DFT results

RPBE//rev-vdW-DF2 run on CH3CH2OH(ads) → CH2CH2OH(ads) + H(ads) on Ru(0001) at a PF3 precoverage of 2.9 nm⁻², 1.02 nm² of surface per periodic cell (remark: any barrier to entering the layer is left out) finished: energy of the activated complex relative to the reactant in the gas phase = 0.94 eV
optB88-vdW//rev-vdW-DF2 run on decomposition of CH3CH2I* to CH3CHI* + H* on the (110) surface of molybdenum precovered with ethylbenzene at 1.7 molecules per square nanometer, 1.75 nm² cell, PhEt: ethylbenzene (remark: the same calculation in rev-vdW-DF2 missed its lab check on clean surfaces' barriers; the barrier may be far too high, as the path may not begin at the reactant's lowest pose; the layer rearranges into a higher form than its reference, and a lower one may exist; the search may have missed a lower arrangement of the layer; the path may rise further; any barrier to entering the layer is left out; only an estimate, as no saddle converged; further bonds break past the saddle; the top lies below the separated reactants or products) finished: energy of the activated complex relative to the reactant in the gas phase = -0.76 eV